Computed values

reaction Ni(iPr-dad)2* → Ni(iPr-dad)* + iPr-dad* on Al/Ni-terminated NiAl(110), iPr-dad: 1,4-diisopropyl-1,4-diazabutadiene; harmonic transition-state theory on RPBE//rev-vdW-DF2 (remark: DFT didn't follow the whole path; the reactant is unbound in this method, so this means little); log10(k_1/s⁻¹), forward step, T = 200 °C: -0.6; log10(k_1/s⁻¹), forward step, T = 300 °C: 1.6; log10(k_1/s⁻¹), forward step, T = 400 °C: 3.2
elementary step H2O2* + iPr-amd* → OOH* + HiPr-amd* over Cu(111), HiPr-amd: N,N'-diisopropylacetamidine, iPr-amd: N,N'-diisopropylacetamidinate; harmonic transition-state theory on rev-vdW-DF2 (remark: this method missed its lab check on barriers); log10 of the forward rate coefficient in s⁻¹ per surface site at 200 °C, for unit coverages of the reactants: 10.9; log10 of the forward rate coefficient in s⁻¹ per surface site at 300 °C, for unit coverages of the reactants: 10.8; log10 of the forward rate coefficient in s⁻¹ per surface site at 400 °C, for unit coverages of the reactants: 10.8; log10 of the reverse rate constant in s⁻¹ at 300 °C, per site at unit coverages: 9.5
the reaction N(CH3)3* → CH3N(CH2)CH3* + H* on Mo(110); harmonic transition-state theory on RPBE//rev-vdW-DF2; log10(k_1/s⁻¹), forward step, T = 200 °C: 6.2; log10(k_1/s⁻¹), forward step, T = 300 °C: 7.3; log10(k_1/s⁻¹), forward step, T = 400 °C: 8.1; log10 of the reverse rate constant in s⁻¹ at 300 °C, per site at unit coverages: 2.1; log₁₀ of the surface reaction probability per collision from the gas phase at 300 °C: -8.8
dissociation of adsorbed W(CH3)6 into adsorbed W(CH2)(CH3)5 and H on W(110); harmonic transition-state theory on optB88-vdW//rev-vdW-DF2 (remark: the same calculation in rev-vdW-DF2 missed its lab check on barriers; a reactant or product has no intact minimum); log10(k_1/s⁻¹), forward step, T = 200 °C: 8.7; log10(k_1/s⁻¹), forward step, T = 300 °C: 9.3; log10(k_1/s⁻¹), forward step, T = 400 °C: 9.8; log₁₀ of the surface reaction probability per collision from the gas phase at 300 °C: -0.1
Si2Cl6* → 2 SiCl3* on the Si-terminated PtSi(011) surface (b < a < c); harmonic transition-state theory on RPBE//rev-vdW-DF2 (remark: DFT didn't follow the whole path; the reactant is unbound in this method, so this means little); log10(k_1/s⁻¹), forward step, T = 200 °C: 2.5; log10(k_1/s⁻¹), forward step, T = 300 °C: 4.2; log10(k_1/s⁻¹), forward step, T = 400 °C: 5.4
CHOH* decomposition to CH* + OH* on an Ni-terminated δ-Ni2Si(100) slab with axes labelled so that b < a < c; harmonic transition-state theory on rev-vdW-DF2 (remark: this method missed its lab check on barriers); log10(k_1/s⁻¹), forward step, T = 200 °C: 3.6; log10(k_1/s⁻¹), forward step, T = 300 °C: 5.3; log10(k_1/s⁻¹), forward step, T = 400 °C: 6.4; log10 of the reverse rate constant in s⁻¹ at 300 °C, per site at unit coverages: -0.9
the reaction RuCl3* → RuCl2* + Cl* on Ru/Si-terminated CsCl-type RuSi(110); harmonic transition-state theory on optB88-vdW//rev-vdW-DF2 (remark: the same calculation in rev-vdW-DF2 missed its lab check on barriers; the saddle has no imaginary mode on a rigid slab); log10(k_1/s⁻¹), forward step, T = 200 °C: 9.5; log10(k_1/s⁻¹), forward step, T = 300 °C: 10.1; log10(k_1/s⁻¹), forward step, T = 400 °C: 10.6; log10 of the reverse rate constant in s⁻¹ at 300 °C, per site at unit coverages: 8.2
the reaction CHCHO* → HCO* + CH* on Ru(0001); harmonic transition-state theory on rev-vdW-DF2 (remark: this method missed its lab check on barriers); log10(k_1/s⁻¹), forward step, T = 200 °C: 8.5; log10(k_1/s⁻¹), forward step, T = 300 °C: 9.2; log10(k_1/s⁻¹), forward step, T = 400 °C: 9.7; log10 of the reverse rate constant in s⁻¹ at 300 °C, per site at unit coverages: 6.8
CH2CC* → CHCC* + H* on the Al-terminated RuAl(100) surface; harmonic transition-state theory on optB88-vdW//rev-vdW-DF2 (remark: the same calculation in rev-vdW-DF2 missed its lab check on barriers); log10(k_1/s⁻¹), forward step, T = 200 °C: 0.3; log10(k_1/s⁻¹), forward step, T = 300 °C: 2.7; log10(k_1/s⁻¹), forward step, T = 400 °C: 4.4; log10 of the reverse rate constant in s⁻¹ at 300 °C, per site at unit coverages: 3.6
the reaction Si2Cl6* → 2 SiCl3* on Si-terminated TaSi2(10-12); harmonic transition-state theory on rev-vdW-DF2 (remark: this method missed its lab check on barriers; a lower path, on which other bonds change too, may exist; DFT didn't follow the whole path); log10(k_1/s⁻¹), forward step, T = 200 °C: 6.3; log10(k_1/s⁻¹), forward step, T = 300 °C: 7.4; log10(k_1/s⁻¹), forward step, T = 400 °C: 8.2; log10 of the reverse rate constant in s⁻¹ at 300 °C, per site at unit coverages: -4.3; log₁₀ of the surface reaction probability per collision from the gas phase at 300 °C: -5.5
Al(C2H5)(ads) → Al(ads) + C2H5(ads) on RhAl(110) with mixed Al/Rh termination; harmonic transition-state theory on r²SCAN+rVV10//rev-vdW-DF2 (remark: the same calculation in rev-vdW-DF2 missed its lab check on barriers); log10(k_1/s⁻¹), forward step, T = 200 °C: -2.7; log10(k_1/s⁻¹), forward step, T = 300 °C: -0.2; log10(k_1/s⁻¹), forward step, T = 400 °C: 1.6; log10 of the reverse rate constant in s⁻¹ at 300 °C, per site at unit coverages: 8.8
the reaction SiCl3I* → SiCl3* + I* on Si-terminated hexagonal MoSi2(10-11); harmonic transition-state theory on rev-vdW-DF2 (remark: this method missed its lab check on barriers); log10(k_1/s⁻¹), forward step, T = 200 °C: 9.5; log10(k_1/s⁻¹), forward step, T = 300 °C: 10.0; log10(k_1/s⁻¹), forward step, T = 400 °C: 10.4; log₁₀ of the surface reaction probability per collision from the gas phase at 300 °C: -2.4
conversion of Ir(C2H4)* to C2H4* and Ir* on the zinc-covered (9.7 atoms/nm²) (111) face of iridium, slab cell with a surface area of 1.03 nm²; harmonic transition-state theory on rev-vdW-DF2 (remark: this method missed its lab check on clean surfaces' barriers; the surface itself rearranges; only an estimate, as no saddle converged); log10(k_1/s⁻¹), forward step, T = 200 °C: -4.6; log10(k_1/s⁻¹), forward step, T = 300 °C: -1.5; log10(k_1/s⁻¹), forward step, T = 400 °C: 0.6; log10 of the reverse rate constant in s⁻¹ at 300 °C, per site at unit coverages: 7.5
the reaction SiN(CH3)2* → N(CH3)2* + Si* on Si/Ti-terminated C54-TiSi2(131) (axes a < b < c); harmonic transition-state theory on optB88-vdW//rev-vdW-DF2 (remark: the same calculation in rev-vdW-DF2 missed its lab check on barriers); log10(k_1/s⁻¹), forward step, T = 200 °C: 10.4; log10(k_1/s⁻¹), forward step, T = 300 °C: 10.9; log10(k_1/s⁻¹), forward step, T = 400 °C: 11.3; log10 of the reverse rate constant in s⁻¹ at 300 °C, per site at unit coverages: 9.5
elementary step CHCHCHCHC* → CHCHCHC* + CH* on TiN(100) with mixed N/Ti termination; harmonic transition-state theory on r²SCAN+rVV10//rev-vdW-DF2 (remark: the same calculation in rev-vdW-DF2 missed its lab check on barriers); log10(k_1/s⁻¹), forward step, T = 200 °C: 0.6; log10(k_1/s⁻¹), forward step, T = 300 °C: 2.7; log10(k_1/s⁻¹), forward step, T = 400 °C: 4.2; log10 of the reverse rate constant in s⁻¹ at 300 °C, per site at unit coverages: 9.3
dissociation of adsorbed CH2C(CH)OH into adsorbed CH2C(CH)O and H on Pt(111); harmonic transition-state theory on rev-vdW-DF2 (remark: this method missed its lab check on barriers); log10(k_1/s⁻¹), forward step, T = 200 °C: 5.8; log10(k_1/s⁻¹), forward step, T = 300 °C: 7.1; log10(k_1/s⁻¹), forward step, T = 400 °C: 8.0; log10 of the reverse rate constant in s⁻¹ at 300 °C, per site at unit coverages: 7.4
the reaction Al(CH3)3* → Al(CH3)2* + CH3* on Al-terminated θ-CuAl2(001) precovered with 1.6 hfac per nm², 1.83 nm² cell, hfac: hexafluoroacetylacetonate; harmonic transition-state theory on RPBE//rev-vdW-DF2 (remark: the surface itself rearranges; the barrier may be far too high, as the path may not begin at the reactant's lowest pose; the layer rearranges into a higher form than its reference, and a lower one may exist; may be too fast, as any rise to the separated fragments isn't counted); log10(k_1/s⁻¹), forward step, T = 200 °C: 4.1; log10(k_1/s⁻¹), forward step, T = 300 °C: 5.3; log10(k_1/s⁻¹), forward step, T = 400 °C: 6.2
dissociation of adsorbed cyclo[CH(SiCl)CHCHCHCH] into cyclo[CH(Si)CHCHCHCH]* and Cl* on Co/Si-terminated CoSi2(110); harmonic transition-state theory on r²SCAN+rVV10//rev-vdW-DF2 (remark: the same calculation in rev-vdW-DF2 missed its lab check on barriers); log10(k_1/s⁻¹), forward step, T = 200 °C: 6.3; log10(k_1/s⁻¹), forward step, T = 300 °C: 7.8; log10(k_1/s⁻¹), forward step, T = 400 °C: 8.8; log10 of the reverse rate constant in s⁻¹ at 300 °C, per site at unit coverages: 6.5
elementary step SiH2OCH3* → CH3O* + SiH2* over silicon-terminated ZrSi2(021) indexed with c < a < b; harmonic transition-state theory on r²SCAN+rVV10//rev-vdW-DF2 (remark: the same calculation in rev-vdW-DF2 missed its lab check on barriers); log10(k_1/s⁻¹), forward step, T = 200 °C: 3.7; log10(k_1/s⁻¹), forward step, T = 300 °C: 5.3; log10(k_1/s⁻¹), forward step, T = 400 °C: 6.4; log10 of the reverse rate constant in s⁻¹ at 300 °C, per site at unit coverages: 0.8
reaction Co(Me-amd)* → Co(CH3NC(CH3)NCH2)* + H* on Co/Si-terminated CoSi(100), Me-amd: N,N'-dimethylacetamidinate; harmonic transition-state theory on rev-vdW-DF2 (remark: this method missed its lab check on barriers; the barrier may be too low, as DFT didn't follow the whole path); log10(k_1/s⁻¹), forward step, T = 200 °C: 9.3; log10(k_1/s⁻¹), forward step, T = 300 °C: 10.1; log10(k_1/s⁻¹), forward step, T = 400 °C: 10.7
reaction Al(CH3)* → Al* + CH3* on Al/Sc-terminated Al3Sc(111) precovered with 9.5 C per nm², slab cell with a surface area of 1.16 nm²; harmonic transition-state theory on rev-vdW-DF2 (remark: this method missed its lab check on clean surfaces' barriers; the surface itself rearranges; the layer rearranges into a higher form than its reference, and a lower one may exist; the layer has a lower arrangement that the search missed; the barrier may be far too high, as the path may not begin at the reactant's lowest pose; may include a further rebuilding of the surface); log10(k_1/s⁻¹), forward step, T = 200 °C: 0.3; log10(k_1/s⁻¹), forward step, T = 300 °C: 2.5; log10(k_1/s⁻¹), forward step, T = 400 °C: 4.1
elementary step TiF4* + AlCl3* → AlCl3F* + TiF3* on Al-terminated Al3Ti(110); harmonic transition-state theory on optB88-vdW//rev-vdW-DF2 (remark: the same calculation in rev-vdW-DF2 missed its lab check on barriers); log10 of the forward rate coefficient in s⁻¹ per surface site at 200 °C, for unit coverages of the reactants: 2.6; log10 of the forward rate coefficient in s⁻¹ per surface site at 300 °C, for unit coverages of the reactants: 4.4; log10 of the forward rate coefficient in s⁻¹ per surface site at 400 °C, for unit coverages of the reactants: 5.6; log10 of the reverse rate constant in s⁻¹ at 300 °C, per site at unit coverages: 12.0
CH3CCH3* → CH3CCH2* + H* on the Si-terminated NiSi2(111) surface; harmonic transition-state theory on r²SCAN+rVV10//rev-vdW-DF2 (remark: the same calculation in rev-vdW-DF2 missed its lab check on barriers); log10(k_1/s⁻¹), forward step, T = 200 °C: 10.8; log10(k_1/s⁻¹), forward step, T = 300 °C: 11.2; log10(k_1/s⁻¹), forward step, T = 400 °C: 11.6; log10 of the reverse rate constant in s⁻¹ at 300 °C, per site at unit coverages: 6.2
dissociation of adsorbed CH2CHC(O)CHCHCHC into adsorbed CH2CHC(O)CHCCHC and H on Ni(111); harmonic transition-state theory on rev-vdW-DF2 (remark: this method missed its lab check on barriers; close to its periodic image, so may depend on the cell's size); log10(k_1/s⁻¹), forward step, T = 200 °C: 6.3; log10(k_1/s⁻¹), forward step, T = 300 °C: 7.5; log10(k_1/s⁻¹), forward step, T = 400 °C: 8.4
MoON(ad) → MoO(ad) + N(ad) on β-Mo2N(001) (Mo/N-terminated); harmonic transition-state theory on r²SCAN+rVV10//rev-vdW-DF2 (remark: the same calculation in rev-vdW-DF2 missed its lab check on barriers); log10(k_1/s⁻¹), forward step, T = 200 °C: 1.6; log10(k_1/s⁻¹), forward step, T = 300 °C: 3.6; log10(k_1/s⁻¹), forward step, T = 400 °C: 5.1; log10 of the reverse rate constant in s⁻¹ at 300 °C, per site at unit coverages: 7.0
the reaction AlH(Me-amd)* → Al(Me-amd)* + H* on Al/Ir-terminated IrAl(110), Me-amd: N,N'-dimethylacetamidinate; harmonic transition-state theory on RPBE//rev-vdW-DF2 (remark: a bond is so stretched that an adsorbate may be little more than its pieces); log10(k_1/s⁻¹), forward step, T = 200 °C: 11.7; log10(k_1/s⁻¹), forward step, T = 300 °C: 12.0; log10(k_1/s⁻¹), forward step, T = 400 °C: 12.2
dissociation of adsorbed CHCHO into adsorbed C2H2 and O on Rh(111); harmonic transition-state theory on r²SCAN+rVV10//rev-vdW-DF2 (remark: the same calculation in rev-vdW-DF2 missed its lab check on barriers; the slab's lower magnetic state isn't used); log10(k_1/s⁻¹), forward step, T = 200 °C: -0.5; log10(k_1/s⁻¹), forward step, T = 300 °C: 1.8; log10(k_1/s⁻¹), forward step, T = 400 °C: 3.4; log10 of the reverse rate constant in s⁻¹ at 300 °C, per site at unit coverages: -1.7
the reaction AlH3Br* → AlH3* + Br* on Al-terminated Al3Ta(110); harmonic transition-state theory on rev-vdW-DF2 (remark: this method missed its lab check on barriers); log10(k_1/s⁻¹), forward step, T = 200 °C: 11.7; log10(k_1/s⁻¹), forward step, T = 300 °C: 11.9; log10(k_1/s⁻¹), forward step, T = 400 °C: 12.1; log10 of the reverse rate constant in s⁻¹ at 300 °C, per site at unit coverages: 11.0
the reaction CH2* → CH* + H* on N-terminated ε-TaN(10-11); harmonic transition-state theory on RPBE//rev-vdW-DF2; log10(k_1/s⁻¹), forward step, T = 200 °C: 9.6; log10(k_1/s⁻¹), forward step, T = 300 °C: 10.1; log10(k_1/s⁻¹), forward step, T = 400 °C: 10.5; log10 of the reverse rate constant in s⁻¹ at 300 °C, per site at unit coverages: 3.7
SiCl2* → SiCl* + Cl* on the Sc/Si-terminated ScSi(010) surface (lattice constants c < a < b); harmonic transition-state theory on optB88-vdW//rev-vdW-DF2 (remark: the same calculation in rev-vdW-DF2 missed its lab check on barriers; the barrier may be far too high, as the path may not begin at the reactant's lowest pose; only an estimate, as no saddle converged); log10(k_1/s⁻¹), forward step, T = 200 °C: 5.7; log10(k_1/s⁻¹), forward step, T = 300 °C: 6.9; log10(k_1/s⁻¹), forward step, T = 400 °C: 7.8; log₁₀ of the surface reaction probability per collision from the gas phase at 300 °C: 0.0
dissociation of adsorbed C2H4 into adsorbed CH2CH and H on Co(0001); harmonic transition-state theory on RPBE//rev-vdW-DF2; log10(k_1/s⁻¹), forward step, T = 200 °C: 7.0; log10(k_1/s⁻¹), forward step, T = 300 °C: 8.0; log10(k_1/s⁻¹), forward step, T = 400 °C: 8.8; log10 of the reverse rate constant in s⁻¹ at 300 °C, per site at unit coverages: 8.5; log₁₀ of the surface reaction probability per collision from the gas phase at 300 °C: -6.3